DFT-r2SCAN predicts that ThAu2Sn (Fm-3m) has a G of 17 GPa and an elastic modulus of 48 GPa.